Computed values

Calculations on Sc4CoNi2Rh [No. 166] with r2SCAN meta-GGA yield an absorption of a small sphere in water (400 to 700 nm) of 20 μm²/μm³ and an absorption of a small sphere in water (700 to 1350 nm) of 6.9 μm²/μm³.
Calculations on Ca3PtSn5 [No. 189] with r2SCAN meta-GGA yield an absorption of a small sphere in water (400 to 700 nm) of 15 μm²/μm³ and an absorption of a small sphere in water (700 to 1350 nm) of 5.1 μm²/μm³.
Calculations on BaIn7 [No. 123] with r2SCAN meta-GGA yield an absorption of a small sphere in water (400 to 700 nm) of 11 μm²/μm³ and an absorption of a small sphere in water (700 to 1350 nm) of 3.8 μm²/μm³.
Calculations on Zr3AlB4 [No. 47] with r2SCAN meta-GGA yield an absorption of a small sphere in water (400 to 700 nm) of 12 μm²/μm³ and an absorption of a small sphere in water (700 to 1350 nm) of 5.3 μm²/μm³.
Calculations on NiRhGe2 [No. 31] with r2SCAN meta-GGA yield an absorption of a small sphere in water (400 to 700 nm) of 12 μm²/μm³ and an absorption of a small sphere in water (700 to 1350 nm) of 3.5 μm²/μm³.
Calculations on Ca2Au3Sn [No. 69] with r2SCAN meta-GGA yield an absorption of a small sphere in water (400 to 700 nm) of 28 μm²/μm³ and an absorption of a small sphere in water (700 to 1350 nm) of 6.1 μm²/μm³.
With r2SCAN meta-GGA, we obtain for YRhGa [No. 62] an absorption of a small sphere in water (400 to 700 nm) of 16 μm²/μm³ and an absorption of a small sphere in water (700 to 1350 nm) of 5.9 μm²/μm³.
Calculations on MgRh3C [No. 221] with r2SCAN meta-GGA yield an absorption of a small sphere in water (400 to 700 nm) of 14 μm²/μm³ and an absorption of a small sphere in water (700 to 1350 nm) of 4.1 μm²/μm³.
With r2SCAN meta-GGA, we obtain for Fe5Co [No. 65] an absorption of a small sphere in water (400 to 700 nm) of 14 μm²/μm³ and an absorption of a small sphere in water (700 to 1350 nm) of 6.0 μm²/μm³.
Calculations on ordered TiNiCuGa0.5Al0.5 [No. 115] with r2SCAN meta-GGA yield an absorption of a small sphere in water (400 to 700 nm) of 12 μm²/μm³ and an absorption of a small sphere in water (700 to 1350 nm) of 6.0 μm²/μm³.
With r2SCAN meta-GGA, we obtain for BaAuIn2Sn [No. 107] an absorption of a small sphere in water (400 to 700 nm) of 14 μm²/μm³ and an absorption of a small sphere in water (700 to 1350 nm) of 5.6 μm²/μm³.
With r2SCAN meta-GGA, we obtain for SrAg3Al3 [P21/m] an absorption of a small sphere in water (400 to 700 nm) of 14 μm²/μm³ and an absorption of a small sphere in water (700 to 1350 nm) of 4.2 μm²/μm³.
With r2SCAN meta-GGA, we obtain for ScHf2AuN [P4/mmm] an absorption of a small sphere in water (400 to 700 nm) of 12 μm²/μm³ and an absorption of a small sphere in water (700 to 1350 nm) of 4.6 μm²/μm³.
With r2SCAN meta-GGA, we obtain for La6Co2Al [Immm] an absorption of a small sphere in water (400 to 700 nm) of 14 μm²/μm³ and an absorption of a small sphere in water (700 to 1350 nm) of 4.3 μm²/μm³.
With r2SCAN meta-GGA, we obtain for Zr2Ni2Sn [No. 136] an absorption of a small sphere in water (400 to 700 nm) of 12 μm²/μm³ and an absorption of a small sphere in water (700 to 1350 nm) of 4.0 μm²/μm³.
Calculations on La5YAu6 [No. 71] with r2SCAN meta-GGA yield an absorption of a small sphere in water (400 to 700 nm) of 33 μm²/μm³ and an absorption of a small sphere in water (700 to 1350 nm) of 6.9 μm²/μm³.
With r2SCAN+rVV10, we obtain for K3In2Bi2 [No. 71] an absorption of a small sphere in water (400 to 700 nm) of 9.6 μm²/μm³ and an absorption of a small sphere in water (700 to 1350 nm) of 3.8 μm²/μm³.
Calculations on ZrCoNiAl [No. 216] with r2SCAN meta-GGA yield an absorption of a small sphere in water (400 to 700 nm) of 12 μm²/μm³ and an absorption of a small sphere in water (700 to 1350 nm) of 3.4 μm²/μm³.
With r2SCAN meta-GGA, we obtain for YCu9Ag2 [No. 166] an absorption of a small sphere in water (400 to 700 nm) of 20 μm²/μm³ and an absorption of a small sphere in water (700 to 1350 nm) of 3.3 μm²/μm³.
With r2SCAN meta-GGA, we obtain for Li2Y2Ge3 [No. 63] an absorption of a small sphere in water (400 to 700 nm) of 12 μm²/μm³ and an absorption of a small sphere in water (700 to 1350 nm) of 6.0 μm²/μm³.
With r2SCAN meta-GGA, we obtain for YRhIr2B2 [Cmmm] an absorption of a small sphere in water (400 to 700 nm) of 16 μm²/μm³ and an absorption of a small sphere in water (700 to 1350 nm) of 4.2 μm²/μm³.
Calculations on MoGaB [Cmcm] with r2SCAN meta-GGA yield an absorption of a small sphere in water (400 to 700 nm) of 6.4 μm²/μm³ and an absorption of a small sphere in water (700 to 1350 nm) of 4.8 μm²/μm³.
With r2SCAN meta-GGA, we obtain for Cu5In [No. 12] an absorption of a small sphere in water (400 to 700 nm) of 27 μm²/μm³ and an absorption of a small sphere in water (700 to 1350 nm) of 0.67 μm²/μm³.
Calculations on Ca3MgIn2 [No. 65] with r2SCAN meta-GGA yield an absorption of a small sphere in water (400 to 700 nm) of 23 μm²/μm³ and an absorption of a small sphere in water (700 to 1350 nm) of 8.6 μm²/μm³.
With r2SCAN meta-GGA, we obtain for alpha-NdIr2Si2 an absorption of a small sphere in water (400 to 700 nm) of 18 μm²/μm³ and an absorption of a small sphere in water (700 to 1350 nm) of 5.6 μm²/μm³.
Calculations on Lu4Ir7Ge6 [No. 229] with r2SCAN meta-GGA yield an absorption of a small sphere in water (400 to 700 nm) of 7.5 μm²/μm³ and an absorption of a small sphere in water (700 to 1350 nm) of 3.0 μm²/μm³.
With r2SCAN+rVV10, we obtain for SrCu2Sb2O4Se2 [No. 139] an absorption of a small sphere in water (400 to 700 nm) of 8.7 μm²/μm³ and an absorption of a small sphere in water (700 to 1350 nm) of 21 μm²/μm³.
Calculations on Nb2Mo8Ga [C2/m] with r2SCAN meta-GGA yield an absorption of a small sphere in water (400 to 700 nm) of 9.4 μm²/μm³ and an absorption of a small sphere in water (700 to 1350 nm) of 2.9 μm²/μm³.
With r2SCAN meta-GGA, we obtain for Y8P3NSe4 [No. 166] an absorption of a small sphere in water (400 to 700 nm) of 12 μm²/μm³ and an absorption of a small sphere in water (700 to 1350 nm) of 21 μm²/μm³.
Calculations on ordered Sr0.5Ca0.5Ir [No. 38] with r2SCAN meta-GGA yield an absorption of a small sphere in water (400 to 700 nm) of 13 μm²/μm³ and an absorption of a small sphere in water (700 to 1350 nm) of 9.2 μm²/μm³.
Calculations on Ti3Zn2Al4 [No. 12] with r2SCAN meta-GGA yield an absorption of a small sphere in water (400 to 700 nm) of 13 μm²/μm³ and an absorption of a small sphere in water (700 to 1350 nm) of 6.3 μm²/μm³.
Calculations on Zr3Ni2CuAl3 [No. 189] with r2SCAN meta-GGA yield an absorption of a small sphere in water (400 to 700 nm) of 13 μm²/μm³ and an absorption of a small sphere in water (700 to 1350 nm) of 3.8 μm²/μm³.